formula & space group & system & functional & remark & isotropic ⁶⁹Ga hyperfine coupling a [MHz] & axial ⁶⁹Ga hyperfine coupling b (A∥ = a + 2b) [MHz] \\
\hline
wurtzite GaN & P63mc, #186 & B-Fe pair (B_{Ga}–Fe_{Ga}), charge 0, spin 5/2, about C1 symmetry, nucleus: Ga with 4 N at 1.95 to 1.96 Å, 3.22 Å from the atom with the most spin & DD-PBE0 on HSE06 geometries & the isotropic part lacks core polarization & 7.13 & 0.98 \\